Formula & Space group & Case & Theory & Remark & Result \\
\hline
surface-fluorinated β-Ga$_2$O$_3$(010), 11.6 F nm⁻² & - & reaction Ga(CH3)2* + F* + Al(CH3)3(g) → Ga(CH3)3* + AlF(CH3)2(g) at a top Ga atom (originally bonded to 3 F and 2 O), periodic surface cell, 1.37 nm² in area & RPBE//r²SCAN+rVV10 & not checked against measurements; a state may be metastable; the surface is metastable, as it has a lower form & reaction energy ΔE for taking up the ligand 0.01 eV \\
Ti(N(CH3)2)3(NH3)Cp adsorbed on N/Ti-terminated TiN(100) & - & - & rev-vdW-DF2 & - & intramolecular Ti–C bond length of the adsorbed species 2.61 Å \\
the asymmetric 50.1° grain boundary (2 -3 0)/(-2 8 -7) (Σ39) in bcc W & - & - & PBEsol+SOC + Landauer transport & the same calculation in r2SCAN missed its lab check & specific resistance (resistance × area) 1.78 fΩ m²; average electron reflection coefficient, incident from the (2 $\bar{3}$ 0) grain 57.9 %; average electron reflection coefficient, incident from the ($\bar{2}$ 8 $\bar{7}$) grain 57.6 %; Landauer–Büttiker conductance per unit area 0.3238 ×10¹⁵ S/m² \\
InGaZnO$_4$ (indium gallium zinc oxide) & P2/m, #10 & oxygen-silicon pair ($\mathrm{O_{i}}$–$\mathrm{Si_{Ga}}$), Ga and Zn ordered in rows, charge 0, spin 1/2, about C1 symmetry, nucleus: Si with 5 O at 1.70 to 1.74 Å, part of the defect, 1.7 Å from the atom with the most spin & HSE06 & this charge is never the stable one; the isotropic part lacks core polarization & A$_{iso}$(²⁹Si) 32.7 MHz; ²⁹Si anisotropic HFCC A$_{aniso}$ (A∥ = A$_{iso}$ + 2A_aniso) 0.66 MHz \\
β-trisilicon tetranitride & P6$_3$/m, #176 & rhodium-for-silicon substitution ($\mathrm{Rh_{Si}}$), total magnetic moment 0 μB for q = -3 and 1 μB for q = -4 & HSE06 & one charge is never the lowest (negative U); the spin is unsure; an unsure charge correction; such values missed their lab check & E$_{rel}$ (q = -3, from the q = -4 geometry) 1.10 eV; dimensionless Huang–Rhys coupling constant S for the defect relaxing in charge state -3 from its charge -4 geometry 29; effective phonon energy at charge -3, -3/-4 configuration coordinate 33 meV; E$_{rel}$ (q = -4, from the q = -3 geometry) 0.93 eV; dimensionless Huang–Rhys coupling constant S for the defect relaxing in charge state -4 from its charge -3 geometry 28; effective phonon energy at charge -4, -3/-4 configuration coordinate 27 meV \\
H$_2$ on SiCl/Mo(321) at a precoverage of 5.4 SiCl/nm² & - & slab area 1.11 × 10⁻¹⁴ cm² per cell & r²SCAN+rVV10//rev-vdW-DF2 & the same calculation in rev-vdW-DF2 missed its lab check on clean surfaces; an adsorbed state may be short-lived; it may split as it lands; the layer is metastable & adsorption energy E$_{ads}$ (negative = bound) -0.49 eV; change in adsorption energy relative to the clean surface (positive = weaker binding) 0.08 eV \\
otherwise clean Si(001)-2×1, with its top two layers of Ge & - & reaction Cl* + H* → HCl(g) (recombinative desorption) at neighbouring atoms of two dimers in one row (Ge-Cl and Ge-H), slab model with a 2.36 nm² lateral cell & rev-vdW-DF2//r²SCAN+rVV10 & r2SCAN+rVV10 missed its lab check on barriers; a state with two lone dangling bonds may have a lower, spin-polarized form & activation barrier 1.05 eV; effective energy barrier including the desorption step (largest climb from any state to any later state) 1.41 eV \\
a-InGaZnO (In:Ga:Zn = 2:1:1) & - & O atom (bonded to 2 In, 1 Ga and 1 Zn; 3.86 Å from the defect) at an O vacancy holding two H (charge 0; as two H on metals; the missing O was bonded to 1 In, 1 Ga and 2 Zn; nearest metals In at 1.9 Å, Ga at 2.0 Å, Zn at 2.1 Å, Zn at 2.2 Å and Zn at 3.6 Å) & r²SCAN & such values missed their lab check; a learned potential made the glass; the sign means little, as η is near 1 & ¹⁷O QCC (C_Q) 4.09 MHz; η$_Q$ 0.90 \\